DFT results

| formula | symmetry | system | functional | result |
|---|---|---|---|---|
| KPrS2 | #166 | - | HSEsol | crystallographic density D_x 3.68 g/cc; formation energy with respect to competing phases -146 meV atom⁻¹ |
| BaCu2Se4Ti | #13 | - | HSEsol | computed energy gap 1.76 eV |
| Sr3AsCl3 | Pm-3m | - | PBE | enthalpy of formation -2.08 eV per atom |
| K3AlAs2O6 | P-3m1 | - | HSE06 | computed energy gap 4.46 eV |
| AgClSrTe | #129 | - | r2SCAN+rVV10 | magnetic moment per atom 0.00 μ_B/atom |
| As2Ge2Sn3Te5 | #8 | - | rev-vdW-DF2 | crystallographic density D_x 6.19 g/cc |
| GeO6Si2 | #121 | - | PBE | enthalpy of formation -2.37 eV per atom |
| Co2Fe3Y | #65 | double counting: fixed, kelvin: 600 | PBEsol+DMFT at 600 K with a fixed double counting | DMFT magnetic-ion character of the band-edge states (lesser of the two edge values, 0 if there is no gap or a broad band defines it) 0.0 % |
| praseodymium oxyselenide (Pr2O2Se) | #164 | - | r2SCAN | enthalpy of formation -3.29 eV per atom |
| Br2Cl2Nb | #2 | - | r2SCAN+D4 | enthalpy of formation -1.29 eV per atom |
| AlFe8Y3 | #160 | - | r2SCAN | enthalpy of formation -0.05 eV per atom |
| F6MoV | #148 | - | r2SCAN+rVV10 | enthalpy of formation -2.96 eV per atom |
| B2BaO6Pb | #148 | - | HSE06 | computed minimum vertical gap between the valence and conduction bands 4.17 eV |
| calcium hydroxide-II | - | - | HSE06 | computed energy gap 6.40 eV |
| Cl6Na2Tc | #148 | - | r2SCAN+rVV10 | crystallographic density D_x 2.75 g/cc; cohesive energy (E_coh) 3.42 eV per atom |
| Cl2F9Mg2Rb3 | #139 | - | r2SCAN+rVV10 | enthalpy of formation -2.77 eV per atom |